Simulation summary

B2GP-PLYP-D3(BJ)//ωB97X-D3(BJ) predicts that the gas-phase dissociation Si(OH)3(OEt) → Si(OH)3 + OEt (remark: not checked against measurements; a structure keeps a stray imaginary mode) has a D_0 of 5.29 eV.

ωB97M-V//ωB97X-D3(BJ) gives the gas-phase dissociation CoCl2(SMe2) → CoCl(SMe2) + Cl (remark: not checked against measurements) a D_0 of 3.62 eV.

PBE0-D3(BJ)//ωB97X-D3(BJ) predicts that the gas-phase dissociation Me2C=CH2 → CH3C(CH)CH3 + H (parent molecule: isobutene) (remark: not checked against measurements) has a D_0 of 4.63 eV.

PBE0-D3(BJ)//ωB97X-D3(BJ) predicts that the gas-phase dissociation Mo(CO)4(NMe3) → Mo(CO)3(NMe3) + CO (remark: not checked against measurements) has a D_0 of 1.63 eV.

PBE0-D3(BJ)//ωB97X-D3(BJ) predicts that the gas-phase dissociation Ta(NtBu)(NH2)2 → Ta(NtBu)(NH2) + NH2 (remark: not checked against measurements) has a D_0 of 4.51 eV.

r²SCAN-D4//ωB97X-D3(BJ) gives the gas-phase dissociation ZrH2F → ZrH2 + F (remark: not checked against measurements) a D_0 of 6.86 eV.

B2GP-PLYP-D3(BJ)//ωB97X-D3(BJ) gives the removal of one fluorine atom from an isolated NiF3 molecule to leave NiF2 (remark: not checked against measurements; an electronic state is unsure) a D_0 of 1.59 eV.

r²SCAN-D4//ωB97X-D3(BJ) predicts that the gas-phase dissociation Se(OH)2 → Se(OH) + OH (remark: not checked against measurements) has a D_0 of 2.80 eV.

PBE0-D3(BJ)//ωB97X-D3(BJ) predicts that vapor-phase Sr(OH)2 splitting into neutral Sr(OH) and OH fragments (remark: not checked against measurements) has a D_0 of 4.26 eV.

ωB97M-V//ωB97X-D3(BJ) predicts that the gas-phase dissociation tBuNHNH2 → (CH3)2CNHNH2 + CH3 (parent molecule: tert-butylhydrazine) (remark: not checked against measurements) has a D_0 of 3.44 eV.

CCSD(T)//ωB97X-D3(BJ) predicts that vapor-phase P(NH2)3 splitting into neutral P(NH2)2 and NH2 fragments (remark: not checked against measurements) has a D_0 of 3.51 eV.

r²SCAN-D4//ωB97X-D3(BJ) predicts that the gas-phase dissociation MnCp(OH) → MnCp + OH (remark: not checked against measurements) has a D_0 of 4.03 eV.

CCSD(T)//ωB97X-D3(BJ) gives the gas-phase dissociation MoOCl(OMe) → MoCl(OMe) + O (remark: not checked against measurements; some of this molecule's thresholds have a large triples correction) a D_0 of 6.84 eV.

CCSD(T)//ωB97X-D3(BJ) predicts that the gas-phase dissociation CH2(SiMe3)2 → (CH3)3SiCH2Si(CH2)(CH3)2 + H (parent molecule: bis(trimethylsilyl)methane) (remark: not checked against measurements) has a D_0 of 4.30 eV.

ωB97M-V//ωB97X-D3(BJ) gives the removal of one fluorine atom from an isolated GeF3(NH2) molecule to leave GeF2(NH2) (remark: not checked against measurements) a D_0 of 5.31 eV.

CCSD(T)//ωB97X-D3(BJ) gives the gas-phase dissociation NbO2F → NbOF + O (remark: not checked against measurements; some of this molecule's thresholds have a large triples correction) a D_0 of 6.91 eV.